monoclinic ordered Hf0.25Zr0.25Ti0.5S2 (P2, #3) by WC (remark: doubtful: the gap is so narrow that the bands may be inverted) → hole mass (harmonic mean over directions) 0.169 m_e
monoclinic ordered Ga0.6Al0.4As0.6P0.4 (Cm, #8) by GFN1-xTB (tight binding) → volume 22.5 Å³ per atom
SnPtS2Se2 (P3m1), neutral O interstitial, 24-atom cell by r²SCAN+D3(BJ) → largest shift of a host atom 0.456 Å
rhombohedral InLiAsCl (R3m, #160), I on the Cl site (ICl), sublattice concentration 1/7 by PBEsol → lattice constant a 4.234 Å, lattice constant c 20.37 Å, mean distance from the doped site to its 4 nearest neighbours 2.858 Å, change in volume per atom 1.915 %
monoclinic BiSbSeTe2 (C2/m, #12) by PBE+D3 (remark: doubtful: it includes the strain energy of another functional's geometry) → formation energy -0.25 eV per atom
orthorhombic MoW2 (110) surface (Cmme, #67), t_film = 6.4 Å by r²SCAN (remark: doubtful: it includes the strain energy of another functional's geometry) → surface energy 3.69 J/m²
alpha-cristobalite silica (100) surface, t_film = 12.6 Å by non-SCC DFTB (tight binding) → surface energy 1.11 J/m²; vs measured: SiO2 (amorphous, fused silica): mean surface energy = 0.3 J/m² (approximate, solid-vapour)
rhombohedral sodium bismuth fluoride (11-20) surface (R-3m, #166), t_film = 4.1 Å by PBEsol+D3(BJ) → electron affinity 2.50 eV
tetragonal thallium indium ditelluride by LDA (remark: doubtful: it includes the strain energy of another functional's geometry) → formation energy -0.27 eV per atom
trigonal ordered Sn0.2Si0.8C (P3m1, #156), B on the C site (BC) (site 1 of 5), with 5% boron by PBE+D3 (remark: doubtful) → net spin moment of the cell 0.000 μB, largest spin moment on one atom 0.000 μB
BNbO4 (I41/amd), (110) surface, 6.7 Å film by PBE → surface energy 1.20 J/m²
Ga4SbAs3 (P-43m) by PBEsol → lattice constant a 5.799 Å